DFT results

When SrY2F8 in C2/m, no. 12 (-1% uniaxial strain along [001]) is calculated with optB86b-vdW, the calculated smallest direct gap is 7.233 eV. We ran GGA-PBEsol on Li2SiSe3 in Imm2, no. 44 (on the lattice of Li2GeSe3) and found that its lowest optical phonon at the zone centre (negative if imaginary) is 51.33 cm⁻¹.